DFT results

åkermanite-type Sr₂CoSi₂O₇, temp. 600 K by r2SCAN+U -> a-axis κph within one 100 nm crystallite 1.3 W m⁻¹ K⁻¹, b-axis lattice thermal conductivity of a single 100 nm grain 1.3 W m⁻¹ K⁻¹, c-axis κph within one 100 nm crystallite 1.0 W m⁻¹ K⁻¹
SmPO₄ (P6₄22), temp. 600 K by r²SCAN -> a-axis κph within one 100 nm crystallite 1.6 W m⁻¹ K⁻¹, b-axis lattice thermal conductivity of a single 100 nm grain 1.6 W m⁻¹ K⁻¹, c-axis κph within one 100 nm crystallite 2.8 W m⁻¹ K⁻¹
Ca₂ZnAsN (P2₁/m), temp. 300 K by r²SCAN -> a-axis κph within one 100 nm crystallite 2.5 W m⁻¹ K⁻¹, b-axis lattice thermal conductivity of a single 100 nm grain 3.7 W m⁻¹ K⁻¹, c-axis κph within one 100 nm crystallite 1.6 W m⁻¹ K⁻¹
Sb₂AsSe₂ (C2/m), temp. 300 K by r2SCAN+rVV10 -> a-axis κph within one 100 nm crystallite 0.53 W m⁻¹ K⁻¹, b-axis lattice thermal conductivity of a single 100 nm grain 2.8 W m⁻¹ K⁻¹, c-axis κph within one 100 nm crystallite 0.65 W m⁻¹ K⁻¹